## Ca2Sn [P63/mmc]
r2SCAN+rVV10 results
localised surface plasmon Q factor (−ε1/ε2) for 300 nm light: 0.39

## Ca2As [I4/mmm]
r2SCAN+rVV10 results
localised surface plasmon Q factor (−ε1/ε2) for 300 nm light: 0.00